compound	symmetry	case	theory	remark	result
H2F3⁻ attack on the Si-O bond of Si(OH)2-O in the Si(OH)2O(SiH2O)4 ring, a cluster model of SiO2, in water	-	3 additional explicit water molecules, 1 M etchant, associative mechanism	PBE0-D3(BJ)/SMD//B3LYP-D4	this method missed its lab check; the change with temperature is unreliable	log10 of the Eyring rate per bond in s⁻¹ (80 °C, 1 mol/L of etchant) 4.6
reaction Ir(MeCp)(chd)* → Ir(MeCp)* + chd* on Ir(211)	-	chd: 1,3-cyclohexadiene	RPBE//rev-vdW-DF2	an adsorbate's ring lies on the surface, and has nearly left its metal; DFT didn't follow the whole path; an earlier saddle may be higher	activation barrier from the adsorbed reactant 0.52 eV
hexagonal InN	P6_3mc	B4 structure, fully relaxed (pure) shear in the (0001)[2-1-10] system	r2SCAN	-	distance between the In-N neighbours that the load stretches most (at 17.5% shear strain) 2.189 Å; distance between the In-N neighbours that the load stretches most (at 21% shear strain) 2.197 Å; distance between the In-N neighbours that the load stretches most (at 24.5% shear strain) 2.205 Å; distance between the In-N neighbours that the load stretches most (at 28% shear strain) 2.213 Å; distance between the In-N neighbours that the load stretches most (at 29.8% shear strain) 2.217 Å; distance between the In-N neighbours that the load stretches most (at 31.5% shear strain) 2.221 Å
Ta_3 on clean rutile TiO2(110)	-	lowest-energy 2D structure, lying flat	r2SCAN+rVV10	depends on the slab's thickness	shortest Ta-Ta distance within the cluster 2.64 Å; shortest distance to a surface O atom 1.87 Å; net Bader charge on the cluster 3.68 e; net Hirshfeld spin moment on the cluster 0.9 μB; adhesion energy against the free cluster frozen in this shape (positive if bound) 13.17 eV
gas-phase TS for protolytic formation of SiCl(OCH3)3 from SiCl(CH3)(OCH3)2 and CH3OH with release of CH4	-	reaction path with spin multiplicity 1	ωB97X-D3(BJ)	-	H-C distance (forming bond) 1.45 Å; H-C Mayer bond order (forming bond) 0.36
AlCl3 on NiAl(110) (Al/Ni termination) precovered by N,N′-dimethylacetamidinate at 3.0 per nm²	-	1.64 nm² cell, Me-amd: N,N'-dimethylacetamidinate	rev-vdW-DF2	this method missed its lab check on clean surfaces; the clean surface's cell may differ in width	change in adsorption energy from the clean surface (positive if weaker) 0.80 eV
cubic Cu	Fm-3m	(111) cleavage through a layer of substitutional Bi on Cu sites, 6.03 Bi atoms/nm² (1 per 3 primitive in-plane cells), charge-neutral supercell, cleavage plane between atomic layers 2.06 Å apart, Bi in the crystal prior to cleavage	r2SCAN	the guests by themselves already part the crystal	Bader charge of Bi 0.11 e; shortest Bi-Cu distance 2.805 Å; expansion normal to the sheet 1.50 Å
Nb substituting for one Pt atom at a depth of 4.0 Å in Si-terminated PtSi(011)	-	unit cell with b < a < c	r2SCAN+rVV10 on rescaled rev-vdW-DF2 geometries	the same calculation in rev-vdW-DF2 missed its lab check on pure metals	substitution energy (Nb taken from solid Nb, Pt returned to solid Pt) 0.85 eV
borophosphosilicate glass with three B and two P to 14 Si (modelled as Si28B6P4O75)	-	reaction B-O + H2S → B-SH + H-O of one molecule with one B-O bond, at one 1.37 Å bond picked for a low transition state, with the attacked B bonded to 3 O, and the leaving O to 1 B and 1 Si at an angle of 118° to the bond	PBE0-D3(BJ) on r2SCAN+rVV10 geometries	barely checked against measurements; the glass is a bond-switching model; probably about 0.2 eV too low, to judge by coupled cluster on molecules; the attacked bond doesn't fully break; a higher saddle may lie on the way	transition-state energy (relative to the free gas and the empty glass) 1.00 eV; activation barrier (from the molecule's lowest state beside the bond) 1.51 eV
4H-SiC	-	chlorine substituting for carbon, 4H polytype, charge +1, on the C site with 4 Si at 1.88 to 1.90 Å, atom: Si with 3 C at 1.84 to 1.85 Å and 3 Si at 2.48 to 2.50 Å, 2.6 Å from the defect	HSE06 ΔSCF on r2SCAN geometries	such values missed their lab check; the ground state's spin is unsure; the frozen core may make Si's shifts 10 to 20% too large	core-level Si 2p binding-energy shift (relative to the same site in the perfect crystal) -0.95 eV; core-level Si 2p binding-energy shift (relative to the mean over Si's sites in the perfect crystal) -0.97 eV
CdI2-type HfS2	-	boron substituting for sulfur	HSE06	a charge may not be stable	transition level above valence band (+1/-2) 1.70 eV; transition level below conduction band (+1/-2) 0.16 eV
orthorhombic MoN	Pnma	interstitial helium (He_i) diffusion	r2SCAN+rVV10 on rescaled r2SCAN geometries	not checked against measurements	migration barrier for diffusion in three dimensions (without zero-point energy) 1.74 eV; migration barrier for diffusion in three dimensions (with zero-point energy from r2SCAN) 1.71 eV
an extra Cl atom in amorphous Mo2C	-	in one cell, at the highest saddle of the easiest endless path, with nearby atoms Mo 2.22, Mo 2.29, Mo 2.29, Mo 2.48, Mo 2.62 Å away, without zero-point energy	PBEsol on rescaled r2SCAN geometries	not checked against measurements; an unconverged hop may be higher; for H in metallic glasses such barriers are mostly above the measured ones; a learned potential made the glass	activation energy of permeation (per atom, from Cl2 gas) 4.56 eV
InGaZnO4 (amorphous, low density, 5.24 g/cm³)	-	In atom (bonded to 5 O; 3.83 Å from the defect) at an O vacancy with one H 2.1 Å away (charge -1; as H on metal; the missing O was bonded to 2 Ga and 1 Zn; the metals nearest to the vacant site are Ga at 1.4 Å, Ga at 1.4 Å, Zn at 1.9 Å, Ga at 3.8 Å and In at 3.8 Å)	r2SCAN	not checked against measurements; a learned potential made the glass; metals trap two of the electrons, and in HSE06 such forms are almost never as stable as charge +1; without the cell's charged background, about 0.2 eV higher per unit of positive charge; with the core hole its sign may differ	initial-state In 1s binding-energy shift (relative to its element's mean in the defect-free film) -0.08 eV; initial-state In 1s binding-energy shift (relative to the same atom without the defect) 0.04 eV
Be/Si co-doped zinc-blende AlN (16.7% Be and 16.7% Si, as fractions of cation sites)	-	fully relaxed, single Al32Be8Si8N48 SQS	PBEsol	the same calculation in HSE06 missed its lab check	calculated band gap (counting any defect levels) 2.68 eV
β-Ga2O3(010), hydroxylated, terminal OH 5.8 nm⁻², bridging OH 5.8 nm⁻²	-	reaction O-GaMe2* + O → O-GaOMe* + Me (ligand's substitution by a radical; following O-H* + GaMe3 → O-GaMe2* + CH4; the grafted Ga is bonded to one O and one OH of the surface), surface cell area 1.37 nm²	r2SCAN+rVV10	-	Ga-O distance at the transition state (a bond that the reaction forms) 2.52 Å; Ga-C distance at the transition state (a bond that the reaction breaks) 2.04 Å; lower bound on the transition state's imaginary frequency 98 cm-1
hexagonal Pd2Si	P-62m	neutral palladium monovacancy	optB86b-vdW on r2SCAN geometries	not checked against measurements	formation energy (against bulk Pd) 1.64 eV
the reaction Ru(CH2CHCHCH2)(CO)3* → Ru(CH2CHCHCH)(CO)3* + H* on Ru(0001) precovered with 1.9 CH2CHCHCH2 per nm²	-	1.59 nm² cell	harmonic transition-state theory on RPBE//rev-vdW-DF2	a ligand is bound by another atom than usual; may be too fast, as any rise to the separated fragments isn't counted	log10 of the forward rate constant in s⁻¹ (200 °C) 10.4; log10 of the forward rate constant in s⁻¹ (300 °C) 10.9; log10 of the forward rate constant in s⁻¹ (400 °C) 11.2
P21/c monoclinic phase of ZrO2 with Pr dopants at 6.25% of cation sites and charge-neutralizing O vacancies at 1.56% of sites	-	fully relaxed, single Zr30Pr2O63 SQS	LDA	not checked against measurements	energy relative to the polar Pca21 phase -16.6 meV per formula unit
the aqueous cleavage of the Si-N bond of Si(NH2)F2-NHSiH3 (a cluster model of silicon nitride) by HO2⁻ (keeping its O-O bond)	-	3 further explicit waters, etchant at 1 mol/L, associative path	PBE0-D3(BJ)/SMD//B3LYP-D4	this method missed its lab check	Gibbs energy of the third intermediate relative to the separated reactants (adduct, 25 °C) -35.4 kJ/mol; Gibbs energy of the fourth transition state relative to the separated reactants (H transfer, 25 °C) -22.8 kJ/mol; Gibbs energy of the fourth intermediate relative to the separated reactants (adduct, 25 °C) -28.6 kJ/mol; Gibbs energy of the fifth transition state relative to the separated reactants (Si-N breaks, 25 °C) -3.0 kJ/mol; Gibbs energy of the product complex relative to the separated reactants (25 °C) -44.9 kJ/mol
gas-phase ligand exchange SnCl2 + HN(CH3)2 → Sn(N(CH3)2)Cl + HCl	-	-	ωB97X-D3(BJ)	-	Sn-N distance (new bond in the first product) 2.01 Å; Sn-N Mayer bond order (new bond in the first product) 1.04; Hirshfeld charge on the Sn in the first product 0.40 e; H-Cl distance (new bond in the second product) 1.28 Å; H-Cl Mayer bond order (new bond in the second product) 0.99
W(110) bearing 0.9 terrace F per nm²	-	etch step *WOF2 + *F → WOF3(g) (the W is an adatom, and takes F from the terrace), surface unit cell of 1.13 nm²	r2SCAN+rVV10	not checked against measurements; the open-shell product is less sure	reaction energy (to the separated products) 4.90 eV; desorption energy of the gaseous product 4.53 eV; desorption energy of the gaseous product (from its lowest adsorbed form found) 5.01 eV
Ge-doped tetragonal Hf0.75Zr0.25O2 (P42/nmc) with 6.25% of the cation sites substituted	-	fully relaxed, single Hf23Zr7Ge2O64 SQS	r2SCAN+rVV10	this method missed its lab check	energy relative to the polar Pca21 phase 9.8 meV per formula unit
hydroxylated monoclinic HfO2(-111), with 2.3 terminal OH and 2.3 bridging OH per nm²	-	band of the bend of OH bonded to Hf (one mode per cell) at the reacting site before the step O-H* + AlEt3 → O-AlEt2* + C2H6, 1.3 nm² cell	PBEsol	not checked against measurements; rough, from few k-points	infrared intensity (per cell, summed over both in-plane directions) 86 km/mol
the gas-phase reaction PtI2 → PtI + I	-	-	a collision-limit estimate on CCSD(T)//PBE0-D3(BJ) with Lindemann falloff	not checked against measurements; a large T1 diagnostic; the program warned about an electronic state; spin-orbit coupling is treated only roughly	log10 of an upper bound on the rate constant in s⁻¹ (300 °C, in 100 Pa of N2) -10.1
amorphous In-Zn oxide (In:Zn = 5:1)	-	O atom (bonded to 4 In at 2.10 to 2.33 Å), defect-free, quenched sample 6	LAK on r2SCAN geometries	such values missed their lab check; a learned potential made the glass	quadrupole coupling C_Q of ¹⁷O 3.13 MHz
gas-phase ligand exchange SiH(N(CH3)2)3 + AlCl3 → SiHCl(N(CH3)2)2 + Al(N(CH3)2)Cl2	-	-	ωB97X-D3(BJ)	-	Si-N distance (reacting bond in the first reactant) 1.72 Å; Si-N Mayer bond order (reacting bond in the first reactant) 1.14; Hirshfeld charge on the Si in the first reactant 0.41 e; Al-Cl distance (reacting bond in the second reactant) 2.07 Å; Al-Cl Mayer bond order (reacting bond in the second reactant) 1.27; Hirshfeld charge on the Al in the second reactant 0.54 e
aqueous reaction GeF3-NH2 + F⁻ (Ge–N cleavage, cluster model of an oxidized Ge nitride surface)	-	3 additional explicit water molecules, 1 M etchant, associative mechanism	ωB97M-V/C-PCM//B3LYP-D4	this method missed its lab check	Gibbs energy of the fourth transition state relative to the separated reactants (Ge-F forms, 25 °C) -39.8 kJ/mol; Gibbs energy of the fourth intermediate relative to the separated reactants (adduct, 25 °C) -116.3 kJ/mol; Gibbs energy of the fifth transition state relative to the separated reactants (Ge-N breaks, 25 °C) -49.8 kJ/mol; Gibbs energy of the product complex relative to the separated reactants (25 °C) -99.8 kJ/mol
amorphous In2O3	-	In atom (bonded to 5 O at 2.09 to 2.21 Å), defect-free, quenched sample 7	LAK on r2SCAN geometries	such values missed their lab check, which had only other elements; a learned potential made the glass	quadrupole coupling C_Q of ¹¹⁵In 193 MHz
amorphous phase of In-Ga-Zn-O with 1:2:1 cation stoichiometry	-	O atom (bonded to 2 In and 1 Zn; 2.93 Å from the defect) at an O vacancy holding one H (charge -1; as H on metal; the missing O was bonded to 2 In, 1 Ga and 1 Zn; nearest metals Zn at 1.9 Å, In at 2.3 Å, In at 2.3 Å, Ga at 2.5 Å and In at 3.4 Å)	r2SCAN	such values missed their lab check; a learned potential made the glass; it may ionize in a larger cell; metals trap two of the electrons, and in HSE06 such forms are almost never as stable as charge +1	quadrupole coupling C_Q of ¹⁷O 4.88 MHz; field-gradient asymmetry η 0.23
free monolayer of h-BN	-	one impact of a neutral 50 eV Ar atom, incident at 75° from the normal, on a line that passes 1.75 Å from N at the top and 1.78 Å from B at the top, slab at 0 K, depths below the host's highest atom, negative above it	r2SCAN molecular dynamics	one trajectory, not a mean	depth of the projectile (at 0.8 fs) -3.39 Å; depth of the projectile (at 5 fs) -3.22 Å; depth of the projectile (at 9.2 fs) -3.05 Å; depth of the projectile (at 13.4 fs) -2.89 Å; depth of the projectile (at 17.6 fs) -2.72 Å; depth of the projectile (at 21.8 fs) -2.56 Å
additional indium atom in the amorphous Ti47N33O20 matrix	-	relaxed from the largest voids, site-averaged	RPBE on r2SCAN geometries	the same calculation in r2SCAN missed its lab check; a learned potential made the glass; the glass settled further at some sites; a lower path may be missing; single hops understate the barrier to diffusion	barrier of the easiest single hop 1.51 eV; solution energy at the easiest hop's saddle (against bulk In) 3.39 eV